First-principles data

[HSE06] GaAs (gallium(III) arsenide), H at an interstitial site next to Ga on the As site (H_i–Ga_As), charge 0, spin 1/2, about Cs symmetry, nucleus: As with 4 Ga at 2.44 to 2.46 Å, 4.11 Å from the atom with the most spin, mean of 2 alike (remark: the isotropic part lacks core polarization; in a test radical the isotropic part was over 25% off the all-electron value): ⁷⁵As A-tensor principal value closest to zero = 8.46 MHz, arsenic-75 hyperfine tensor eigenvalue with the middle absolute value = 11.5 MHz, ⁷⁵As hyperfine principal component A_zz (largest in magnitude) = 54.5 MHz